NaLiTaNbO6 (C2) (+2% biaxial strain in the (100) plane) was studied in HSE06@PBE, where its calculated band gap equals 5.78 eV. Within GGA-PBE, Sr₃SnSe (P3m1) (keeping the Sr₃GeSe lattice) is found to have a calculated smallest direct gap of 0.528 eV.